First-principles data

compound  space group  system  functional  remark  result
Ba2SrPd  Immm, No. 71  -  r²SCAN  -  enthalpy of formation -0.37 eV per atom
CaZn4O5  P3m1, No. 156  -  r²SCAN+rVV10  -  atomic volume 12.7 Å³/atom
Mg2SnGeN4  Pmn21, No. 31  -  a calculation of effective masses (r²SCAN on HSE06's structure, without spin-orbit coupling)  -  VB1–VB2 splitting at the VBM 0.05 eV
PdSnS  P213, No. 198  -  r²SCAN  -  lowest antisite pair formation energy 3.01 eV
CaMg2Sb2  P-3m1, No. 164  -  r²SCAN+rVV10  -  enthalpy of formation -0.88 eV per atom
CaLaAl3O7  P21, No. 4  -  r²SCAN  -  net magnetization 0.00 μB/atom
Hg7Cd8PtTe8S8  P1  -  r²SCAN+rVV10  -  shear modulus of elasticity 12 GPa; E-modulus 32 GPa
sillenite-type Bi12GeO20  -  -  r²SCAN+rVV10  -  elongation ratio of the Wulff shape 1; Wulff shape flatness 1; area fraction of the dominant facet family in the Wulff shape 36 %; average surface energy of the equilibrium crystal shape 0.77 J m⁻²; 5 nm particle formation energy -1.335 eV per atom; sphericity of the Wulff shape 0.98
B20 CoSi  -  -  LDA  -  average vacancy-set energy 1.62 eV
inverse perovskite Tm3InN  -  -  r²SCAN  4f moments left out  net magnetization 0.00 μB/atom
CdBe4Te5  I-4, No. 82  -  HSE06+D3  -  computed energy band gap 2.74 eV
K3Tl3SnO8  R-3m, No. 166  -  r²SCAN  -  bulk modulus K 78 GPa
CdGa4Sb4Te  R3m, No. 160  (11-20) facet  r²SCAN+rVV10  -  ionization potential (IP) 4.86 eV
Ba2BiGa11O20  Cm, No. 8  (31-1) facet  r²SCAN  may be polar  surface energy σ 1.27 J m⁻²
ZnNi9O10  P-1, No. 2  -  HSE06  -  net magnetization 0.10 μB/atom
RhAl15Bi8As8  C2, No. 5  -  r²SCAN+rVV10  -  atomic volume 26.6 Å³/atom
Zr2Ni2Ag  P4/mbm, No. 127  (201) facet, no spin  r²SCAN  -  surface energy σ 1.77 J m⁻²
TlAgHgSe3  Cm  -  r²SCAN+rVV10  -  atomic volume 28.8 Å³/atom
cubic SrHfO3  Pm-3m, No. 221  neutral vacant O site (Va(O)), O-rich  r²SCAN  -  defect formation enthalpy ΔHf 6.81 eV
Zn15Be16SnTe32  I-4m2, No. 119  (112) facet  r²SCAN  -  surface energy σ 0.56 J m⁻²
CaCdW2O8  I-4  -  r²SCAN  -  bulk modulus K 95 GPa
AgInTeS  I212121, No. 24  -  an optimally tuned hybrid (PBE-based, with a spin-orbit correction)  -  computed direct–fundamental bandgap difference (optimally tuned hybrid functional) 0.00 eV
Ta2Ni3Ru3  P-6m2, No. 187  (0001) facet, sites: 2  the study of adsorption in the RPA (on RPBE's orbitals and structures)  -  E_top − E_other for CO (RPA, most favorable other site) 0.30 eV
Pt2In3  P-3m1, No. 164  (11-20) facet  r²SCAN+rVV10  -  surface energy σ 1.20 J m⁻²